Computed values

Q: What does LAK give for MgSiAs2 in Pna21?
A: The net magnetization is 0.00 Bohr magnetons per atom.

Task: estimate the r²SCAN result for NaCaSiTe<sub>3</sub> (001) in No. 12 (remark: may be polar).
Answer: γ<sub>surf</sub> 0.63 J/m2

Q: What does r²SCAN+rVV10 give for MgIn<sub>9</sub> intermetallic in No. 10?
A: The volume is 25.4 Å3/atom.

Task: estimate the HSE result for Ga<sub>8</sub>Al<sub>7</sub>PbAs<sub>15</sub>S in No. 8.
Answer: ΔE<sub>f</sub> -0.48 eV/atom

Q: What does r²SCAN give for ordered Hf<sub>0.5</sub>Ti<sub>0.5</sub>O<sub>2</sub> in No. 14?
A: The volume is 10.7 Å3/atom.

Q: What does HSE give for zircon (ZrSiO<sub>4</sub>)?
A: The calculated minimum direct energy gap is 6.73 eV.

Q: What does r²SCAN+rVV10 give for LiMgScTe3 in P6322?
A: The ΔE<sub>f</sub> is -1.23 eV/atom.

Q: What does the study of a defect (r²SCAN, against HSE06's band edges, with one trapped carrier's self-interaction removed) give for antimony on the selenium site in BaSrSn<sub>2</sub>Se<sub>3</sub>S in No. 4?
A: The defect formation energy (DFE) with E<sub>F</sub> at the center of the band gap, under defect-favoring growth conditions is 0.93 eV.

Q: What does the study of a defect (r²SCAN, against HSE06's band edges) give for interstitial H in La3SbO7 in Cmcm?
A: The defect formation energy (DFE) with E<sub>F</sub> at the center of the band gap, under defect-favoring growth conditions is 0.44 eV.

Q: What does r²SCAN give for zinc-blende BN (110)?
A: The γ<sub>surf</sub> is 2.98 J/m2.

Q: What does r²SCAN give for the (111) surface of Ba2ZnUO6 in Fm-3m?
A: The IP is 4.66 eV.

Task: estimate the r²SCAN+rVV10 result for La2IrTe in R-3m.
Answer: volume 29.9 Å3/atom

Task: estimate the r²SCAN result for MgSi<sub>2</sub>B<sub>12</sub> in No. 8.
Answer: net magnetization 0.00 Bohr magnetons per atom

Q: What does r²SCAN give for SrYMgTaO<sub>6</sub> (1-10) in No. 2?
A: The γ<sub>surf</sub> is 1.40 J/m2.

Task: estimate the HSE result for IrSbO3 in R-3, rhombohedral.
Answer: calculated band gap 2.01 eV

Task: estimate the r²SCAN+rVV10 result for a (10-10) slab of barium calcium hydride (Ba<sub>2</sub>CaH<sub>6</sub>) in No. 164 (remark: perhaps lowered by a distortion).
Answer: γ<sub>surf</sub> 0.57 J/m2

Q: What does r²SCAN+rVV10 give for K33OF31 in R3m?
A: The incompressibility is 36 GPa.

Q: What does r²SCAN give for Ta<sub>6</sub>W<sub>5</sub>Bi<sub>2</sub> intermetallic in No. 139?
A: The density ρ is 16.17 g/cm³, the decomposition energy (negative if stable) is 58 meV/atom, the cohesive energy (E<sub>coh</sub>) is 7.11 eV/atom and the electronic density of states at the Fermi level N(E<sub>F</sub>) is 0.65 per eV per atom.

Q: What does PBEsol with ACBN0's U's give for magnesium niobium oxide (MgNb<sub>2</sub>O<sub>4</sub>) in No. 58?
A: The average p-shell U value of the most electronegative anion from the ACBN0 functional is 8.2 eV.

Task: estimate the r²SCAN result for 4H-BaMnO<sub>3</sub> (20-23) in No. 194.
Answer: γ<sub>surf</sub> 1.17 J/m2

Task: estimate the r²SCAN result for TiWSbAs3 in C2/m (elements: Ti and W).
Answer: lowest Ti–W antisite pair formation energy 0.22 eV

Q: What does r²SCAN give for sodium vanadium oxide (NaV<sub>2</sub>O<sub>5</sub>) in No. 59?
A: The density ρ is 3.50 g/cm³, the decomposition energy (negative if stable) is -17 meV/atom and the cohesive energy (E<sub>coh</sub>) is 5.65 eV/atom.
When NaV2O5 (α', Pmn21) is measured, the density is 3.42 g/cm³ (directly measured density).

Q: What does r²SCAN+rVV10 give for the (21-30) surface of Zn26SnTe27 in P3m1?
A: The γ<sub>surf</sub> is 0.47 J/m2.

Task: estimate the r²SCAN+U result for MnTi<sub>4</sub>GeO<sub>12</sub> in No. 65.
Answer: net magnetization 0.00 Bohr magnetons per atom

Task: estimate the r²SCAN result for CaYCrNbO<sub>6</sub> in No. 7.
Answer: density ρ 5.31 g/cm³, decomposition energy (negative if stable) 76 meV/atom and cohesive energy (E<sub>coh</sub>) 6.41 eV/atom

Task: estimate the r²SCAN+rVV10 result for rubidium copper aluminum sulfide (Rb<sub>2</sub>Cu<sub>3</sub>AlS<sub>4</sub>) in No. 72.
Answer: ΔE<sub>f</sub> -0.97 eV/atom

Q: What does r²SCAN+rVV10 give for rock-salt ZrC?
A: The ΔE<sub>f</sub> is -1.03 eV/atom.
Experimentally, it has a formation enthalpy of -45 kcal/mol (NaCl type).

Q: What does r²SCAN give for SrCa<sub>3</sub>Sn<sub>6</sub>Ge<sub>2</sub>P<sub>8</sub> in No. 166?
A: The volume is 24.1 Å3/atom.

Task: estimate the HSE result for titanium sulfide (Ti<sub>9</sub>S<sub>10</sub>) in No. 194.
Answer: calculated band gap 0.00 eV

Q: What does r²SCAN give for the (010) surface of LaAl2N3 in Cmc21?
A: The γ<sub>surf</sub> is 1.45 J/m2.

Task: estimate the r²SCAN+U+rVV10 result for Cs<sub>2</sub>Li<sub>2</sub>Ni<sub>3</sub>Mn<sub>2</sub>O<sub>6</sub>(AsO<sub>4</sub>)<sub>2</sub> (001) in No. 2.
Answer: IP 4.25 eV

Q: What does HSE06+D3 give for hafnium tin sulfide (HfSnS<sub>3</sub>) in No. 11?
A: The calculated minimum direct energy gap is 1.27 eV, the calculated band-gap energy (incl. SOC) is 1.23 eV, the density ρ is 5.66 g/cm³ and the decomposition energy (negative if stable) is 48 meV/atom.
When HfSnS3 (orthorhombic, Pnma) is measured, the density is 5.578 g/cm³ (calculated from X-ray cell).